DFT results

crystal; space group; system; theory; remark; result
tungsten silicide WSi; No. 129; -1% [100] uniaxial strain; r²SCAN; -; "N(E) within ~0.2 eV of E_F 0.222 states/eV per atom; avg. Fermi velocity v_F 5.096 10⁵ m/s; E_strained − E_unstrained 1.275 meV/atom; uniaxial stress σ (positive in tension) -3.061 GPa"
orthorhombic Cu2GeSe3; Imm2; -0.5% biaxial strain in the (010) plane; WC; -; N(E) within ~0.2 eV of E_F 0.149 states/eV per atom
MgLa4Cu intermetallic; No. 123; -; r²SCAN; doubtful; N(E) within ~0.2 eV of E_F 1.267 states/eV per atom
CoNiCd2 intermetallic; No. 123; -; LDA; -; "N(E) within ~0.2 eV of E_F 1.253 states/eV per atom; avg. Fermi velocity v_F 2.263 10⁵ m/s; spin polarization around the Fermi energy -69.06 %; highest spin moment of any atom 1.182 μ_B"